## hexagonal Li2Zn3Al (P63/mmc, #194)
DFT-r2SCAN results
width of the hyperbolic range of photon energy: 0.00 eV
chroma C*: 3
lightness L*: 88
redness a*: -3
yellowness b*: 1
least plasma energy over polarisations: 5.40 eV

## orthorhombic Na2PdTe2 (Cmc21, #36)
DFT-r2SCAN results
density: 4.92 g/cm³
energy above competing phases: 6 meV/atom
cohesive energy: 2.97 eV/atom